Ba₂CuSi [R3m]
functional: the RPA on formation and cohesion (on r2SCAN's orbitals)
formation energy by the RPA: -0.28 eV per atom
cohesive energy by the RPA: 3.11 eV per atom